When a surface Pt atom (bonded to 9 Pt, and to Cl of the adsorbate; level with the adsorbate-free surface's top heavy atom; one of 5 alike) beside the adsorbed product of the step MoOCl4 → MoOCl3* + Cl* on bare Pt(111) (coverage 0.94 per nm²) is calculated with RPBE ΔSCF on r²SCAN+rVV10 geometries (remark: its lab check passed, but had no case like this; the program warned about the relaxation's electronic state; the product may have lower forms), the core-level Pt 4f7/2 binding energy (from the Fermi level, calibrated to one measured line) is 70.97 eV and the core-level Pt 4f7/2 binding-energy shift (relative to the substrate's own line) is -0.09 eV.
When a Pt atom (bonded to 4 C, and to 2 Ge of the surface) of intact adsorbed Pt(MeCp)Me3 on bare Ge(100) p(2×2) surface with tilted dimers (adsorbed at an areal density of 0.78/nm²) is calculated with HSE06 ΔSCF on r²SCAN+rVV10 geometries (remark: its lab check passed, but had no case like this; partly dissociated, with a bond stretched by over 18%; its calibration, in a metal, may not carry over; at best metastable, as a reacted form is lower; less sure for a transition metal in a compound), the core-level Pt 4f7/2 binding energy (from the vacuum level of the adsorbate-free surface, calibrated to one measured line) is 77.65 eV.